With HSE06 on r2SCAN geometries, we obtain for brittle cleavage along a (111) sheet of Sn solutes occupying Si lattice sites in Si in Fd-3m, cubic (Γ_Sn = 1.95 nm⁻² (1 per 4 primitive 2D cells), cell charge q = 0, cleaved between atomic planes spaced by 2.36 Å) (remark: not checked against measurements; may depend on the slab's thickness; less certain, as the guest may lift the face's reconstruction) a relaxed ΔW_sep per Sn atom (bulk-to-surface E_seg, negative if embrittling) of -0.77 eV, a relaxed (W_sep − W_sep,pure)/W_sep,pure of -7.8 % and a relaxed work of separation W_sep (both surfaces combined) of 2.82 J m⁻².